Simulation summary

Q: What does PBE0-D3(BJ)//ωB97X-D3(BJ) give for the gas-phase abstraction Co(Me-amd)2 + H → Co(CH3NC(CH2)NCH3)(Me-amd) + H2 (Me-amd: N,N'-dimethylacetamidinate) (remark: the same calculation in ωB97M-V missed its lab check on activation energies)?
A: The activation enthalpy at 298 K (from separated reactants, quintet path) is 20.2 kJ/mol.

Task: estimate the r²SCAN ΔSCF on r²SCAN+rVV10 geometries result for an O atom (bonded to C, and to Al of the surface) of intact adsorbed acetic acid on bare α-Al2O3 (1-102) substrate (adsorbed at a surface density of 0.82 × 10¹⁴ per cm²) (remark: not checked against measurements; at best metastable, as a reacted form is lower).
Answer: core-level O 1s binding-energy shift (relative to O bonded to C in gaseous AcOH) -1.12 eV, initial-state part of the O 1s shift (relative to O bonded to C in gaseous AcOH) 0.18 eV and final-state (screening) part of the O 1s shift (relative to O bonded to C in gaseous AcOH) -1.30 eV

Task: estimate the optB88-vdW//rev-vdW-DF2 result for the reaction 6 Ni(s) + Si2H6(g) → 2 Ni3Si(s) + 3 H2(g) (remark: not checked against measurements).
Answer: electronic reaction energy -3.61 eV, reaction free energy with each gas at 1 bar (200 °C) -4.63 eV, reaction free energy with each gas at 1 bar (300 °C) -4.82 eV and reaction free energy with each gas at 1 bar (400 °C) -5.02 eV

Q: What does RPBE//r²SCAN+rVV10 give for the reaction In* + 3 F* + CH3CN(g) → In vacancy + InF3(CH3CN)(g) at a top In atom (originally bonded to 6 F) on InF3(01-12) facet (1.17 nm^2 surface supercell) (remark: not checked against measurements)?
A: The overall reaction energy per atom removed is 2.50 eV.

Task: estimate the PBEsol on r²SCAN geometries result for W on Cu's site in amorphous Cu50Zr50 (mean over sites) (remark: not checked against measurements; a learned potential made the glass).
Answer: substitution energy (against bulk W and bulk Cu) 1.19 eV

Task: estimate the B3LYP-D4/C-PCM with no outer waters result for [Si(C3H2O4)2(OH)2]2- (solvent: water) (octahedral, singlet, ligand bound by 4 carboxyl O; ligand, in any protonation state: malonate).
Answer: highest harmonic wavenumber 3838 cm-1

Task: estimate the DFT (r2SCAN) result for a Ga atom (bonded to 4 O; 3.70 Å from the defect) at two interstitial H from a split H2 (charge 0; as one H on metal and a hydroxyl; the metals nearest to either H are Ga at 1.6 Å, Ga at 2.4 Å, Ga at 2.5 Å, Zn at 2.8 Å and Ga at 3.0 Å) in amorphous Ga-Zn oxide (Ga:Zn = 5:1) (remark: not checked against measurements; a learned potential made the glass; with the core hole its sign may differ).
Answer: initial-state Ga 1s binding-energy shift (relative to its element's mean in the defect-free film) 0.24 eV and initial-state Ga 1s binding-energy shift (relative to the same atom without the defect) 0.06 eV

Task: estimate the r²SCAN+rVV10 result for a neutral Pb atom on Si's site in clean Si(001)-(2×1) under −1.5% biaxial strain (periodic surface cell, 2.29 nm²) (remark: this method missed its lab check).
Answer: segregation energy from the ninth atomic layer to the sixth atomic layer (negative if favourable) -0.03 eV

Q: What does LAK on r²SCAN geometries give for an In atom (bonded to 6 O at 2.10 to 2.56 Å) in amorphous In-Ga oxide (In:Ga = 2:1) (defect-free, quenched sample 3) (remark: such values missed their lab check, which had only other elements; a learned potential made the glass)?
A: The quadrupole coupling C_Q of ¹¹⁵In is 91 MHz.

Q: What does r²SCAN ΔSCF on r²SCAN+rVV10 geometries give for a surface Ge atom (bonded to Si and 2 Ge, and to Mo of the adsorbate; 0.5 Å below the adsorbate-free surface's top heavy atom) beside intact adsorbed MoO2Cl2 on clean p(2×2)-reconstructed Si0.5Ge0.5(100) surface with asymmetric dimers (adsorbed at a surface density of 0.82 × 10¹⁴ per cm²) (remark: its lab check passed, but had no case like this; one random arrangement of the alloy; a 3p hole stands in for the 3d one; at best metastable, as a reacted form is lower)?
A: The core-level Ge 3d5/2 binding energy (from the vacuum level of the adsorbate-free surface, calibrated to one measured line) is 33.86 eV, the core-level Ge 3d5/2 binding-energy shift (relative to the substrate's own line) is -0.06 eV, the initial-state part of the Ge 3d5/2 shift (relative to the substrate's own line) is 0.09 eV and the final-state (screening) part of the Ge 3d5/2 shift (relative to the substrate's own line) is -0.15 eV.

Q: What does LAK on r²SCAN geometries give for a Ga atom (neighbours O at 1.84 and 1.84 Å; H at 1.66 Å; nearest metal Zn at 2.71 Å; 1.34 Å from the defect) with the most spin in its sphere at an O vacancy holding one H (charge 0; as H on metal; the missing O was bonded to 1 In, 1 Ga and 1 Zn; nearest metals Ga at 1.3 Å, Zn at 2.2 Å, In at 2.3 Å, In at 3.1 Å and Ga at 3.5 Å) in amorphous InGaZnO4 (cooled at 270 K/ps) (remark: not checked against measurements; a learned potential made the glass; it may ionize in a larger cell; the isotropic part lacks core polarization; this form is never the stable one in HSE06)?
A: The isotropic ⁶⁹Ga hyperfine coupling is 1719 MHz, the principal ⁶⁹Ga hyperfine value (smallest in size) is 1637 MHz, the principal ⁶⁹Ga hyperfine value (middle in size) is 1646 MHz and the principal ⁶⁹Ga hyperfine value (largest in size) is 1874 MHz.

Task: estimate the HSE06 on r²SCAN geometries result for an O atom (neighbours In at 2.08 Å (which has 5 O), In at 2.16 Å (5 O), In at 2.23 Å (5 O), In at 2.24 Å (4 O); 2.61 Å from the defect) at an O vacancy (charge 0; the missing O was bonded to 4 In; nearest metals In at 1.7 Å, In at 2.0 Å, In at 2.3 Å, In at 2.7 Å and In at 3.4 Å) in amorphous In2O3 (remark: such values missed their lab check; a learned potential made the glass).
Answer: quadrupole coupling C_Q of ¹⁷O -1.85 MHz and field-gradient asymmetry η 0.39

Task: estimate the rev-vdW-DF2 result for SiH2Cl2* on CsCl-structured RuSi(110), Ru/Si-terminated, precovered with 12.3 O nm⁻² (cell cross-section 0.97 nm^2) (remark: the surface itself rearranges; it may split as it lands; the layer has a lower arrangement that the search missed; the search may have missed a lower arrangement of the layer; may include a further rebuilding of the surface).
Answer: net Bader charge on the adsorbate 0.01 e, work function change on adsorption -0.11 eV and highest harmonic wavenumber of the adsorbate 2222 cm-1

Q: What does RPBE at r²SCAN's lattice give for the complex formed by a N-for-O substitution and a N-for-O substitution in cubic yttrium sesquioxide (No. 206) (C2 geometry, q = +1)?
A: The bond length N-N (at the defect) is 1.391 Å.

Q: What does LAK on r²SCAN geometries give for an In atom (with a share of the trapped electrons; neighbours O at 2.07, 2.22 and 2.33 Å; nearest metal In at 3.06 Å; 4.11 Å from the defect) at interstitial H (charge -1; as a hydroxyl; nearest metals In at 2.3 Å, In at 2.4 Å, In at 2.7 Å, In at 2.9 Å and In at 2.9 Å) in indium gallium oxide (amorphous, 3 In per 1 Ga) (remark: such values missed their lab check, which had only other elements; a learned potential made the glass; metals trap two of the electrons, and in HSE06 such forms are almost never as stable as charge +1)?
A: The quadrupole coupling C_Q of ¹¹⁵In is -371 MHz and the field-gradient asymmetry η is 0.47.

Task: estimate the r²SCAN+rVV10 result for polar orthorhombic (Pca21) HfO2 with Y on 12.5% of the cation sites and compensating vacancies on 3.12% of the O sites ((111) film at -2% biaxial strain, one quasi-random Hf28Y4O62 cell, uniform polarization reversal with oxygen crossing the cation planes, through Pbcm) (remark: not checked against measurements).
Answer: switching barrier 179.1 meV per formula unit, energy of the reversed state relative to the start, with the dopants left in place 24.4 meV per formula unit, spontaneous polarization (half the charge switched along c) 74.5 μC/cm² and spontaneous polarization (normal to the film) 44.3 μC/cm²